DFT results

Crystal  Symmetry  Case  Theory  Calculated smallest valence-to-conduction band gap at the same k-point [eV]  Strain energy [meV/atom]  avg. in-plane stress (+ = tension) [GPa]
Mg4ZnSeTe4  Cm  +2.25% biaxial strain in the (001) plane, other dimensions held  HSE06  2.695  8.694  1.895